DFT results

beta-Si3N4 (P63/m), interstitial Ta, charge -2, spin 1/2, about C1 symmetry, nucleus: Si with 4 N at 1.78 to 1.83 Å, 2.58 Å from the atom with the most spin by PBEsol on HSE06 geometries (remark: a lower, rearranged state exists; the isotropic part lacks core polarization) -> isotropic part of the ²⁹Si hyperfine tensor 6.37 MHz, silicon-29 dipolar hyperfine coupling constant (A∥ − A_iso)/2 -1.13 MHz
Si, Zn_Si-As_Si pair, charge +1, spin 1, about C3v symmetry, nucleus: Si with 4 Si at 2.35 to 2.36 Å, 7.7 Å from the atom with the most spin, mean of 6 alike by DD-PBE0 on HSE06 geometries (remark: the ground state is unsure; probably depends on the cell's size; the isotropic part lacks core polarization) -> isotropic part of the ²⁹Si hyperfine tensor -1.03 MHz, silicon-29 dipolar hyperfine coupling constant (A∥ − A_iso)/2 -1.10 MHz
3C-SiC (F-43m), interstitial H, 3C polytype, charge 0, spin 1/2, about Cs symmetry, nucleus: Si with 1 H at 1.66 Å and 3 C at 1.82 Å, with the most spin by hybrid DFT (HSE06) (remark: this charge is never the stable one; the cell is far too small for this state; the isotropic part lacks core polarization) -> isotropic part of the ²⁹Si hyperfine tensor -43.7 MHz, silicon-29 dipolar hyperfine coupling constant (A∥ − A_iso)/2 -19.3 MHz